Calculated properties

Li2FeSnO4 (C2/c), 119Sn Mössbauer spectrum by r²SCAN => isomer shift at Sn nuclei (CaSnO3 or SnO2 standard) 0.35 mm/s, quadrupolar splitting for Sn 0.80 mm/s, tin electric field gradient (Vzz) -9.15 ×10²¹ V/m², ηQ(Sn) 0.58
Y4InSnO (Cmcm), 119Sn Mössbauer spectrum by r²SCAN => isomer shift at Sn nuclei (CaSnO3 or SnO2 standard) 1.73 mm/s, quadrupolar splitting for Sn -0.33 mm/s, tin electric field gradient (Vzz) 3.79 ×10²¹ V/m², ηQ(Sn) 0.59
LaAlSn (P-6m2), 119Sn Mössbauer spectrum by r²SCAN => isomer shift at Sn nuclei (CaSnO3 or SnO2 standard) 1.66 mm/s, quadrupolar splitting for Sn 0.51 mm/s, tin electric field gradient (Vzz) -6.14 ×10²¹ V/m², ηQ(Sn) 0.00
InGa2Sn2 (I4/mmm), 119Sn Mössbauer spectrum by r²SCAN => isomer shift at Sn nuclei (CaSnO3 or SnO2 standard) 2.53 mm/s, quadrupolar splitting for Sn 0.66 mm/s, tin electric field gradient (Vzz) -8.01 ×10²¹ V/m², ηQ(Sn) 0.00
potassium trithiostannate (P-1), 119Sn Mössbauer spectrum by r2SCAN+rVV10 => isomer shift at Sn nuclei (CaSnO3 or SnO2 standard) 1.29 mm/s, quadrupolar splitting for Sn 1.33 mm/s, tin electric field gradient (Vzz) -14.0 ×10²¹ V/m², ηQ(Sn) 0.96
NiSn4 (Ccce), 119Sn Mössbauer spectrum by r²SCAN => isomer shift at Sn nuclei (CaSnO3 or SnO2 standard) 2.43 mm/s, quadrupolar splitting for Sn -0.73 mm/s, tin electric field gradient (Vzz) 7.97 ×10²¹ V/m², ηQ(Sn) 0.84
Cs3MgSn2Cl9 (P-3m1), 119Sn Mössbauer spectrum by r2SCAN+rVV10 => isomer shift at Sn nuclei (CaSnO3 or SnO2 standard) 4.30 mm/s, quadrupolar splitting for Sn 0.03 mm/s, tin electric field gradient (Vzz) -0.41 ×10²¹ V/m², ηQ(Sn) 0.00
Sr2Au6ZnSn (C2/m), 119Sn Mössbauer spectrum by r²SCAN => isomer shift at Sn nuclei (CaSnO3 or SnO2 standard) 1.84 mm/s, quadrupolar splitting for Sn 0.84 mm/s, tin electric field gradient (Vzz) -10.1 ×10²¹ V/m², ηQ(Sn) 0.17
Mg2Pt9Sn (P4/mmm), 119Sn Mössbauer spectrum by r²SCAN => isomer shift at Sn nuclei (CaSnO3 or SnO2 standard) 1.51 mm/s, quadrupolar splitting for Sn -0.19 mm/s, tin electric field gradient (Vzz) 2.26 ×10²¹ V/m², ηQ(Sn) 0.00
Ba2Rh6SnAs (R-3), 119Sn Mössbauer spectrum by r²SCAN => isomer shift at Sn nuclei (CaSnO3 or SnO2 standard) 1.62 mm/s, quadrupolar splitting for Sn 1.52 mm/s, tin electric field gradient (Vzz) -18.3 ×10²¹ V/m², ηQ(Sn) 0.00
Tl3NpSn2Te6 (C2/m), 119Sn Mössbauer spectrum by r2SCAN+rVV10 => isomer shift at Sn nuclei (CaSnO3 or SnO2 standard) 3.24 mm/s, quadrupolar splitting for Sn 0.13 mm/s, tin electric field gradient (Vzz) -1.49 ×10²¹ V/m², ηQ(Sn) 0.39
NaCeSn2Cl8 (P-1), 119Sn Mössbauer spectrum by r²SCAN => isomer shift at Sn nuclei (CaSnO3 or SnO2 standard) 4.12 mm/s, quadrupolar splitting for Sn 0.90 mm/s, tin electric field gradient (Vzz) -10.8 ×10²¹ V/m², ηQ(Sn) 0.16
CuSnF6 (P-1), 119Sn Mössbauer spectrum by r²SCAN => isomer shift at Sn nuclei (CaSnO3 or SnO2 standard) -0.28 mm/s, quadrupolar splitting for Sn 0.83 mm/s, tin electric field gradient (Vzz) -10.0 ×10²¹ V/m², ηQ(Sn) 0.08
HfTi2Sn (P4/mmm), 119Sn Mössbauer spectrum by r²SCAN => isomer shift at Sn nuclei (CaSnO3 or SnO2 standard) 1.46 mm/s, quadrupolar splitting for Sn -0.18 mm/s, tin electric field gradient (Vzz) 2.18 ×10²¹ V/m², ηQ(Sn) 0.00
SnCl4·5H2O (C2/c), 119Sn Mössbauer spectrum by r2SCAN+rVV10 => isomer shift at Sn nuclei (CaSnO3 or SnO2 standard) 0.42 mm/s, quadrupolar splitting for Sn 0.22 mm/s, tin electric field gradient (Vzz) -2.61 ×10²¹ V/m², ηQ(Sn) 0.29
Zr4SnSi (P4/mcc), 119Sn Mössbauer spectrum by r²SCAN => isomer shift at Sn nuclei (CaSnO3 or SnO2 standard) 1.74 mm/s, quadrupolar splitting for Sn -1.43 mm/s, tin electric field gradient (Vzz) 17.3 ×10²¹ V/m², ηQ(Sn) 0.00
Ag5Au4Sn (C2/m), 119Sn Mössbauer spectrum by r²SCAN => isomer shift at Sn nuclei (CaSnO3 or SnO2 standard) 2.34 mm/s, quadrupolar splitting for Sn -0.28 mm/s, tin electric field gradient (Vzz) 3.32 ×10²¹ V/m², ηQ(Sn) 0.21
Au3Sn2Bi3 (Cmcm), 119Sn Mössbauer spectrum by r2SCAN+rVV10 => isomer shift at Sn nuclei (CaSnO3 or SnO2 standard) 2.52 mm/s, quadrupolar splitting for Sn 0.73 mm/s, tin electric field gradient (Vzz) -8.19 ×10²¹ V/m², ηQ(Sn) 0.70
Cu2HgSnTe2S2 (Fmm2), 119Sn Mössbauer spectrum by r2SCAN+rVV10 => isomer shift at Sn nuclei (CaSnO3 or SnO2 standard) 1.89 mm/s, quadrupolar splitting for Sn -0.28 mm/s, tin electric field gradient (Vzz) 3.24 ×10²¹ V/m², ηQ(Sn) 0.38
BaLa2Ag2Sn2 (R-3m), 119Sn Mössbauer spectrum by r²SCAN => isomer shift at Sn nuclei (CaSnO3 or SnO2 standard) 1.90 mm/s, quadrupolar splitting for Sn 0.74 mm/s, tin electric field gradient (Vzz) -8.94 ×10²¹ V/m², ηQ(Sn) 0.00
RhGaSn (F-43m), 119Sn Mössbauer spectrum by r²SCAN => isomer shift at Sn nuclei (CaSnO3 or SnO2 standard) 1.68 mm/s, quadrupolar splitting for Sn 0.00 mm/s
Ba4SnAt4 (C2/m), 119Sn Mössbauer spectrum by r2SCAN+rVV10 => isomer shift at Sn nuclei (CaSnO3 or SnO2 standard) 1.95 mm/s, quadrupolar splitting for Sn -0.26 mm/s, tin electric field gradient (Vzz) 3.08 ×10²¹ V/m², ηQ(Sn) 0.11
La2ScSnC (P4/mmm), 119Sn Mössbauer spectrum by r²SCAN => isomer shift at Sn nuclei (CaSnO3 or SnO2 standard) 1.83 mm/s, quadrupolar splitting for Sn 0.91 mm/s, tin electric field gradient (Vzz) -11.0 ×10²¹ V/m², ηQ(Sn) 0.00
HfCoCuSn (F-43m), 119Sn Mössbauer spectrum by r²SCAN => isomer shift at Sn nuclei (CaSnO3 or SnO2 standard) 1.16 mm/s, quadrupolar splitting for Sn -0.06 mm/s, tin electric field gradient (Vzz) 0.70 ×10²¹ V/m², ηQ(Sn) 0.00
Mg2Ag3Sn (P2/m), 119Sn Mössbauer spectrum by r²SCAN => isomer shift at Sn nuclei (CaSnO3 or SnO2 standard) 2.22 mm/s, quadrupolar splitting for Sn -0.54 mm/s, tin electric field gradient (Vzz) 5.79 ×10²¹ V/m², ηQ(Sn) 0.93
K2PbSnSb2 (P3m1), 119Sn Mössbauer spectrum by r2SCAN+rVV10 => isomer shift at Sn nuclei (CaSnO3 or SnO2 standard) 3.02 mm/s, quadrupolar splitting for Sn 0.18 mm/s, tin electric field gradient (Vzz) -2.17 ×10²¹ V/m², ηQ(Sn) 0.00
Ag5Au5Sn2 (C2/m), 119Sn Mössbauer spectrum by r²SCAN => isomer shift at Sn nuclei (CaSnO3 or SnO2 standard) 2.16 mm/s
CaRhSn (P-62m), 119Sn Mössbauer spectrum by r²SCAN => isomer shift at Sn nuclei (CaSnO3 or SnO2 standard) 1.79 mm/s, quadrupolar splitting for Sn 0.68 mm/s, tin electric field gradient (Vzz) -8.23 ×10²¹ V/m², ηQ(Sn) 0.02
Mg6AlSn (Amm2), 119Sn Mössbauer spectrum by r²SCAN => isomer shift at Sn nuclei (CaSnO3 or SnO2 standard) 2.22 mm/s, quadrupolar splitting for Sn -0.32 mm/s, tin electric field gradient (Vzz) 3.44 ×10²¹ V/m², ηQ(Sn) 0.82
Ruddlesden-Popper strontium orthostannate (I4/mmm), 119Sn Mössbauer spectrum by r²SCAN => isomer shift at Sn nuclei (CaSnO3 or SnO2 standard) 0.08 mm/s, quadrupolar splitting for Sn 0.50 mm/s, tin electric field gradient (Vzz) -6.00 ×10²¹ V/m², ηQ(Sn) 0.00
Nb4VSn2 (R-3m), 119Sn Mössbauer spectrum by r²SCAN => isomer shift at Sn nuclei (CaSnO3 or SnO2 standard) 1.53 mm/s, quadrupolar splitting for Sn -0.23 mm/s, tin electric field gradient (Vzz) 2.75 ×10²¹ V/m², ηQ(Sn) 0.00
BaPdAuGaSn (P4/nmm), 119Sn Mössbauer spectrum by r²SCAN => isomer shift at Sn nuclei (CaSnO3 or SnO2 standard) 1.93 mm/s, quadrupolar splitting for Sn -0.48 mm/s, tin electric field gradient (Vzz) 5.73 ×10²¹ V/m², ηQ(Sn) 0.00